compound, space group, theory, density of states within about 0.2 eV of the Fermi level [states/eV per atom]
Ba2In2Bi2P, C2/m, HSE06, 0.233